formula; system; theory; remark; thermodynamic transition level ε(+2/+1) relative to the valence band maximum of amorphous InGaZnO₄ [eV]
oxygen vacancy with adjacent nitrogen substitution (2 N for 2 O) close to the interface of amorphous SiO₂ on amorphous InGaZnO₄ (model 2); 0.5 Å into the a-InGaZnO₄ from interface 1; r2SCAN; "one site in one model; one charge is only metastable; the glass itself may hold the carrier; the same calculation in HSE06 missed its lab check"; -0.26